First-principles data

an α-In2Se3-type monolayer of In2S3 at the transition state of uniform reversal with its dipole like the polar form's, the polar form is taken with its fourfold metal below and sixfold above, in an applied vertical field D/ε0, positive upward, atoms held fixed
functional: PBEsol
remark: not checked against measurements
energy relative to its polar form at 2 V/nm: 24.60 meV per 5-atom cell

α-In2Se3-type monolayer of In2Se3 at the transition state of uniform reversal with its dipole like the polar form's, the polar form is taken with its fourfold metal below and sixfold above, in an applied vertical field D/ε0, positive upward, atoms held fixed
functional: PBEsol
remark: not checked against measurements
energy relative to its polar form at 2 V/nm: 35.64 meV per 5-atom cell